optB86b-vdW predicts that bilayer HfS$_2$ in antiparallel alignment as it slides from the AbC AcB to the AbC BaC configuration (with -2% biaxial strain applied, stacking notation starts at the bottom, capitals mark anions) (remark: not checked against measurements; sensitive to the choice of valence shells) has a shear-type domain boundary energy (Frenkel-Kontorova) of 0.665 eV/nm, a Frenkel-Kontorova tensile soliton energy of 1.058 eV/nm and a tensile DW width (FK model) of 7.78 nm.
DFT (LDA) gives a parallel-oriented MoS$_2$ bilayer during a lateral shift of its top layer from AbA BcB to AbA CaC stacking (with +1% biaxial strain applied, stacking notation starts at the bottom, capitals mark anions) (remark: not checked against measurements) a shear-type domain boundary energy (Frenkel-Kontorova) of 1.083 eV/nm, a Frenkel-Kontorova tensile soliton energy of 1.749 eV/nm and a tensile DW width (FK model) of 5.44 nm.
optB86b-vdW gives bilayer BN (0° twist, sliding from Ab Bc to Ab Ca) (P = 8 GPa along the layer normal, ABC notation starting at the bottom, uppercase for anion sites) (remark: not checked against measurements; sensitive to the choice of valence shells) a shear-type domain boundary energy (Frenkel-Kontorova) of 1.265 eV/nm, a Frenkel-Kontorova tensile soliton energy of 2.026 eV/nm and a tensile DW width (FK model) of 6.16 nm.
rev-vdW-DF2 gives parallel bilayer InSe sliding from the AbbA BccB to the AbbA CaaC configuration (P = 4 GPa along the layer normal, ABC notation starting at the bottom, uppercase for anion sites) (remark: not checked against measurements; sensitive to the choice of valence shells) a shear-type domain boundary energy (Frenkel-Kontorova) of 1.129 eV/nm, a Frenkel-Kontorova tensile soliton energy of 1.865 eV/nm and a tensile DW width (FK model) of 3.03 nm.
rev-vdW-DF2 gives bilayer SnSe$_2$ in antiparallel alignment as it slides from the AbC AcB to the AbC BaC configuration (with +2% biaxial strain applied, stacking notation starts at the bottom, capitals mark anions) (remark: not checked against measurements; sensitive to the choice of valence shells) a shear-type domain boundary energy (Frenkel-Kontorova) of 0.823 eV/nm, a Frenkel-Kontorova tensile soliton energy of 1.312 eV/nm and a tensile DW width (FK model) of 4.20 nm.
rev-vdW-DF2 gives bilayer SnS$_2$ in antiparallel alignment as it slides from the AbC AcB to the AbC BaC configuration (P = 8 GPa along the layer normal, ABC notation starting at the bottom, uppercase for anion sites) (remark: not checked against measurements; sensitive to the choice of valence shells) a shear-type domain boundary energy (Frenkel-Kontorova) of 1.606 eV/nm, a Frenkel-Kontorova tensile soliton energy of 2.600 eV/nm and a tensile DW width (FK model) of 2.54 nm.
DFT (LDA) predicts that a parallel-oriented WSe$_2$ bilayer during a lateral shift of its top layer from AbA BcB to AbA CaC stacking (with -4% biaxial strain applied, stacking notation starts at the bottom, capitals mark anions) (remark: not checked against measurements) has a shear-type domain boundary energy (Frenkel-Kontorova) of 1.117 eV/nm, a Frenkel-Kontorova tensile soliton energy of 1.731 eV/nm and a tensile DW width (FK model) of 7.28 nm.
optB86b-vdW gives a parallel-oriented WS$_2$ bilayer during a lateral shift of its top layer from AbA BcB to AbA CaC stacking (with +1% biaxial strain applied, stacking notation starts at the bottom, capitals mark anions) (remark: not checked against measurements; sensitive to the choice of valence shells) a shear-type domain boundary energy (Frenkel-Kontorova) of 0.952 eV/nm, a Frenkel-Kontorova tensile soliton energy of 1.516 eV/nm and a tensile DW width (FK model) of 6.62 nm.
optB86b-vdW predicts that an antiparallel bilayer of PtS2 sliding from AbC AcB to AbC BaC stacking (at -2% biaxial strain, sites lettered from the bottom, anions in capitals) (remark: not checked against measurements; sensitive to the choice of valence shells) has a shear-type domain boundary energy (Frenkel-Kontorova) of 0.847 eV/nm, a Frenkel-Kontorova tensile soliton energy of 1.459 eV/nm and a tensile DW width (FK model) of 5.21 nm.
rev-vdW-DF2 predicts that an antiparallel bilayer of PtSe2 sliding from AbC AcB to AbC BaC stacking (at +4% biaxial strain, sites lettered from the bottom, anions in capitals) (remark: not checked against measurements; sensitive to the choice of valence shells) has a shear-type domain boundary energy (Frenkel-Kontorova) of 0.991 eV/nm, a Frenkel-Kontorova tensile soliton energy of 1.537 eV/nm and a tensile DW width (FK model) of 4.24 nm.
DFT (LDA) gives a bilayer of WSSe (S-W-Se from the bottom) on WSSe (Se-W-S from the bottom) sliding from AbA BcB to AbA CaC stacking (registry given bottom first, anions in caps) (remark: not checked against measurements) a shear-type domain boundary energy (Frenkel-Kontorova) of 1.117 eV/nm, a Frenkel-Kontorova tensile soliton energy of 1.753 eV/nm and a tensile DW width (FK model) of 5.95 nm.
DFT (LDA) gives bilayer ZrSe$_2$ in antiparallel alignment as it slides from the AbC AcB to the AbC BaC configuration (P = 1 GPa along the layer normal, ABC notation starting at the bottom, uppercase for anion sites) (remark: not checked against measurements; rough, as the gap is nearly or fully closed) a shear-type domain boundary energy (Frenkel-Kontorova) of 0.734 eV/nm, a Frenkel-Kontorova tensile soliton energy of 1.155 eV/nm and a tensile DW width (FK model) of 5.81 nm.
optB86b-vdW gives a parallel bilayer of MoSe2 sliding from AbA BcB to AbA CaC stacking (under a vertical pressure of 2 GPa, sites lettered from the bottom, anions in capitals) (remark: not checked against measurements; sensitive to the choice of valence shells) a shear-type domain boundary energy (Frenkel-Kontorova) of 1.211 eV/nm, a Frenkel-Kontorova tensile soliton energy of 1.935 eV/nm and a tensile DW width (FK model) of 4.52 nm.
rev-vdW-DF2 predicts that a bilayer of α-In2Se3-type In2S3 (fourfold side down) on α-In2Se3-type In2S3 (fourfold side up) sliding from AcBbA BcCaB to AcBbA CaAbC stacking (registry given bottom first, anions in caps) (remark: not checked against measurements; a layer's own planes slip at some shifts, so it may keep its form only by symmetry; sensitive to the choice of valence shells) has a shear-type domain boundary energy (Frenkel-Kontorova) of 0.703 eV/nm, a Frenkel-Kontorova tensile soliton energy of 1.241 eV/nm and a tensile DW width (FK model) of 6.33 nm.
DFT (LDA) gives a parallel H-MoTe$_2$ homobilayer along the lateral displacement pathway from AbA BcB to AbA CaC (with +1% biaxial strain applied, stacking notation starts at the bottom, capitals mark anions) (remark: not checked against measurements) a shear-type domain boundary energy (Frenkel-Kontorova) of 1.040 eV/nm, a Frenkel-Kontorova tensile soliton energy of 1.661 eV/nm and a tensile DW width (FK model) of 4.62 nm.
optB86b-vdW predicts that bilayer HfSe$_2$ in antiparallel alignment as it slides from the AbC AcB to the AbC BaC configuration (with -2% biaxial strain applied, stacking notation starts at the bottom, capitals mark anions) (remark: not checked against measurements; rough, as the gap is nearly or fully closed; sensitive to the choice of valence shells) has a shear-type domain boundary energy (Frenkel-Kontorova) of 0.656 eV/nm, a Frenkel-Kontorova tensile soliton energy of 1.051 eV/nm and a tensile DW width (FK model) of 7.27 nm.